Simulation summary

monoclinic Mg2O3Rb2 [P2_1/c] | r²SCAN | unsigned quadrupole coupling constant (QCC) of Mg 6.97 MHz | highest NQR transition frequency for Mg 2.01 MHz